Computed values

- indium gallium zinc oxide InGaZnO4 in No. 10, P_O, Ga and Zn ordered in rows, charge +2, spin 1/2, on the O site with 2 Ga and 2 Zn at a mean 2.03 Å, about C1 symmetry, nucleus: In with 6 O at 2.06 to 2.38 Å, 3.06 Å from the atom with the most spin: HSE06 hybrid DFT (remark: this charge is never the stable one) quadrupole coupling eQVzz/h of ¹¹⁵In 211 MHz, field-gradient asymmetry η 0.86, net spin on the atom (in its Voronoi cell) 0.006 electrons, net s spin on the atom (in its PAW sphere) 0.003 electrons, net p spin on the atom (in its PAW sphere) 0.003 electrons, net d spin on the atom (in its PAW sphere) 0.003 electrons
- gaseous Cu(acac)(CO)⁺, doublet, cation of: (acetylacetonato)(carbonyl)copper: ωB97X-D3(BJ) Hirshfeld charge on the Cu atom 0.47 e, Hirshfeld charge on the acetylacetonato ligand 0.42 e, Hirshfeld charge on the carbonyl ligand 0.12 e, Hirshfeld spin population on the Cu atom 0.01, Hirshfeld spin population on the acetylacetonato ligand 0.98, Hirshfeld spin population on the carbonyl ligand 0.00
- amorphous indium zinc oxide with an atomic In:Zn ratio of 2:1, In atom (neighbours O at 2.12, 2.14, 2.15, 2.32, 2.40 and 2.45 Å; nearest metal Zn at 2.94 Å; 4.39 Å from the defect) at an O vacancy (charge +1; the missing O was bonded to 3 In; nearest metals In at 2.0 Å, In at 2.1 Å, In at 2.9 Å, In at 3.2 Å and In at 3.7 Å): LAK on r²SCAN geometries (remark: a learned potential made the glass; it may ionize in a larger cell; this form is never the stable one in HSE06) net s spin on the atom (in its PAW sphere) 0.004 electrons, net p spin on the atom (in its PAW sphere) 0.001 electrons, net d spin on the atom (in its PAW sphere) 0.000 electrons
- bixbyite In2O3 in Ia-3, Zr on In's site next to a vacancy of In, charge -2, on the In site with 6 O at 2.18 Å and the In site with 6 O at 2.13 to 2.23 Å, atom: O with 3 In at 2.04 to 2.13 Å, 2.5 Å from the defect: HSE06 ΔSCF on r²SCAN geometries (remark: such values missed their lab check) core-level O 1s binding-energy shift (relative to the perfect crystal) -1.54 eV
- thermal ALD of MoSi2 on Si-terminated tetragonal MoSi2(112) from Mo(CO)6, then SiH2I2, doses: 10 Pa for 2 s then 100 Pa for 10 s, with 5 s purges: a mean-field microkinetic model on r²SCAN+rVV10//rev-vdW-DF2 (worse than guessing on published processes) (remark: this model missed its lab check; the model has no sink for the precursor's carbon, so any that stays limits growth; saturation is unsure, as dense layers rebuild the surface; no growth of MoSi2; that may be false, as this functional puts deposition too far uphill; not yet steady) net Mo growth per cycle (300 °C) 0.00 atoms/nm², net Si growth per cycle (300 °C) 0.0093 atoms/nm²
- exit-channel complex of the gas-phase ScCl3 + SiH2I2 → ScCl2I + SiH2ClI ligand exchange, singlet: r²SCAN-D4//ωB97X-D3(BJ) (remark: not checked against measurements) enthalpy at 298 K relative to the separated reactants -68.5 kJ/mol
- Si in Fd-3m, in tension along [210], other stresses relaxed: r2SCAN meta-GGA strain energy (at 1% tensile strain) 1.0 meV/atom, strain energy (at 2.5% tensile strain) 6.1 meV/atom, strain energy (at 5% tensile strain) 23.9 meV/atom, strain energy (at 7.5% tensile strain) 52.5 meV/atom, strain energy (at 10% tensile strain) 90.7 meV/atom, strain energy (at 12.5% tensile strain) 136.9 meV/atom
- sigma-5 (210)[001] symmetric tilt grain boundary in fcc Cu with Ge impurity, substituting for Cu 1.1 Å from the boundary plane, one solute atom per 0.86 nm²: r2SCAN meta-GGA (remark: this method missed its lab check) segregation energy from a substitutional site in bulk Cu (negative if bound) -0.42 eV